Calculated properties

Crystal; System; Method; Remark; Harmonic frequency ω [1/cm]
amorphous SiO2 with 4.1 OH per nm²; "band of the torsion of OH bonded to Si (mixed with the motion of the slab's own bonds; the lower in wavenumber of 2 such; one mode per cell) at the reacting site after the step O-H* + SiMe3(NC4H8) → O-SiMe2(NC4H8)* + CH4, 1.5 nm² cell"; rev-vdW-DF2; "such values missed their lab check in r2SCAN+rVV10; one small patch, and a learned potential made the glass; the product may have lower forms; less sure, as it couples to atoms that were held"; 795